Calculated properties

CaCuAs (P6̄2m); LDA (remark: doubtful: it includes the strain energy of another functional's geometry); formation energy -0.78 eV/atom
Nb₂CSTe (P3m1); optB88-vdW (remark: doubtful: it includes the strain energy of another functional's geometry); formation energy -0.82 eV/atom
TaNbW2Mo4 (P2/m); r2SCAN; formation energy -0.08 eV/atom
BaMgCu (P4/nmm); OFR2 (remark: doubtful: it includes the strain energy of another functional's geometry); formation energy -0.02 eV/atom
Hf3TiTe8 (R-3m); HSE06+D3(BJ) (remark: doubtful: it includes the strain energy of another functional's geometry); formation energy -0.89 eV/atom
BaScAuSe₃ (P2₁/m); HSE06; formation energy -1.59 eV/atom
Ti6Nb3FeCo2 (Cmmm); PBEsol; formation energy -0.19 eV/atom
Mg₂Y₃In (P3̄m1); r2SCAN; formation energy -0.34 eV/atom
Zr₂MoGe₂ (P4/mbm); r²SCAN+SOC (remark: doubtful: it includes the strain energy of another functional's geometry); formation energy -0.75 eV/atom
Ti2CuH2 (I4/mmm); OFR2 (remark: doubtful: it includes the strain energy of another functional's geometry); formation energy -0.33 eV/atom
RbKCl₂ (Fm3̄m); PET-OMAD-S+D3(BJ) (machine-learned potential); formation energy -2.09 eV/atom
Pt₂Ni (I4/mmm); PBEsol; formation energy -0.06 eV/atom
Zr₂GaC (R3m); vdW-DF3-opt1 (remark: doubtful: it includes the strain energy of another functional's geometry); formation energy -0.79 eV/atom
Sr₂Ni₃Pd₃Sn (P1); r²SCAN+rVV10; formation energy -0.27 eV/atom
KCN₅O₂ (Cc); SevenNet-l3i5 (machine-learned potential); formation energy -0.21 eV/atom
Y2MoWAs6 (Pm); MACE-MPA-0 (machine-learned potential); formation energy -0.19 eV/atom
double perovskite Sr₂CrNbO₆; HSE06 (remark: not the ground state); formation energy -2.97 eV/atom
SrCaNiZn (R3m); PBEsol; formation energy -0.16 eV/atom
KHfCl3 (P63/mmc); r2SCAN; formation energy -1.74 eV/atom
NbMoSi (Pnma); PET-MAD-S 1.6 (machine-learned potential); formation energy -0.57 eV/atom
BiSbSeTe₂ (Cm), 2D sheet, layer number N = 1; HSE06+D3(BJ) (remark: doubtful: it includes the strain energy of another functional's geometry); formation energy -0.13 eV/atom
BaOsF₆ (R3̄m); r2SCAN; formation energy -2.82 eV/atom
Ir3PtGa4 (P4/mmm); vdW-DF3-opt2 (remark: doubtful: it includes the strain energy of another functional's geometry); formation energy -0.40 eV/atom
In₄PAsBiSb (Pm); PBEsol+D3; formation energy -0.06 eV/atom
ScCo₄Sn₂Ge₄ (I4̄2m); PBEsol; formation energy -0.36 eV/atom
V8Ir (I4/mmm); PBEsol; formation energy -0.23 eV/atom
Sn7Si5 (Cm); WC (remark: doubtful: it includes the strain energy of another functional's geometry); formation energy 0.20 eV/atom
CaMgLa₄Se₂S₄ (Pm); MS-PBEl; formation energy -1.95 eV/atom
Sc₃Zr (P6̄m2); r²SCAN+SOC (remark: doubtful: it includes the strain energy of another functional's geometry); formation energy 0.00 eV/atom
NiCu2Sn4 (C2/m); LDA (remark: doubtful: it includes the strain energy of another functional's geometry); formation energy -0.12 eV/atom
NbMo2Se6 (Cm); r²SCAN+D3(BJ)-ATM; formation energy -0.83 eV/atom
PtZn₇ (Fm3̄m); rev-vdW-DF2 (remark: doubtful: it includes the strain energy of another functional's geometry); formation energy -0.14 eV/atom